With HSE06@PBE, we obtain for cubic cadmium sulphide (F-43m) (under biaxial strain of -1.2% in the (001) plane) a calculated band gap of 2.01 eV. Measurements on unstrained CdS (zincblende, F-43m) find a band gap of 2.4 eV (300 K, direct).
Calculations on InAl2N3 (P3m1) with LDA (VWN) yield a calculated band gap of 1.22 eV.
Calculations on sphalerite-type cadmium selenide (under biaxial strain of +0.5% in the (001) plane) with HSEsol yield a calculated band gap of 1.41 eV. When unstrained CdSe (zincblende, F-43m) is measured, the band gap is 1.7 eV (300 K).
With DFT (LDA), we obtain for Mo3Al (Pm-3m) (lattice fixed to that of Mo3Ni) a calculated band gap of 0.00 eV. Experiment gives unstrained Mo3Al (A15, Pm-3n) a band gap of 0 eV (a metal, no gap).
With DFT-r2SCAN, we obtain for beta-cristobalite silica (I-42d) a calculated band gap of 6.53 eV. Experiment gives SiO2 (amorphous) a band gap of 8.9 eV (approximate).
Calculations on Li (Im-3m) (-2.25% biaxial strain in the (111) plane) with DFT-PBE yield a calculated band gap of 0.00 eV. Measurements on unstrained Li (bcc, Im-3m) find a band gap of 0 eV (a metal, no gap).
Calculations on AlBPSb (P3m1) with HSE06@PBE yield a calculated band gap of 1.24 eV.
With DFT-PBEsol, we obtain for AgZn (Fd-3m) (lattice fixed to that of LiZn) a calculated band gap of 0.00 eV. As measured, unstrained AgZn (phase not stated) has a band gap of 0 eV (metallic, no gap).